Computed values

## amorphous Al2O3 surface with OH at an areal density of 7.2 nm⁻², surface Al atom (bonded to 4 O, and to Br of the adsorbate; 1.4 Å below the adsorbate-free surface's top heavy atom) beside reacted SiBr4 (split into Br3HOSi (with OH from the slab, with no bond to the surface) and Br (on Al)), 0.90 nm⁻² coverage
PBEsol ΔSCF on r²SCAN+rVV10 geometries results
remark: its lab check passed, but had no case like this; one small patch, and a learned potential made the glass; the surface is metastable, as it has a lower form; its calibration, in a metal, may not carry over; other products may be lower
core-level Al 2p3/2 binding energy (from the vacuum level of the adsorbate-free surface, calibrated to one measured line): 79.44 eV

## clean Ru(0001), Al atom (in CH3Al; bonded to C, and to 3 Ru of the surface) of reacted AlHMe2 (split into CH4Al (on Ru) and CH3 (on Ru)), 0.99 nm⁻² coverage
r²SCAN ΔSCF on r²SCAN+rVV10 geometries results
remark: its lab check passed, but had no case like this; its calibration, in a metal, may not carry over; other products may be lower
core-level Al 2p3/2 binding energy (from the Fermi level, calibrated to one measured line): 72.20 eV